DFT results

With PBEsol, we obtain for an Ag-on-Ni substitution (Ag_Ni) in Fe2CoNi2 [#139] (1 of 10 replaced) an energy of substitution of 1.07 eV.

Calculations on a Sn-on-Ti substitution (Sn_Ti) (site 1 of 2) in Ti2HfCN2 [#44] (1 of 10 replaced) with optB88-vdW (remark: doubtful: it includes the strain energy of another functional's geometry) yield an energy of substitution of 6.92 eV.

With MACE-MPA-0 (machine-learned potential), we obtain for a S-on-N substitution (S_N) (next to 6 Sc) in ordered Sc0.75Al0.25N [#221] (1 of 16 replaced) an energy of substitution of 1.66 eV.

Calculations on Ga substituting for Ge (site 1 of 2) in HfGe2SiO8 [Pmmm] (1 in 6) with LDA (remark: doubtful: it includes the strain energy of another functional's geometry) yield an energy of substitution of 1.06 eV.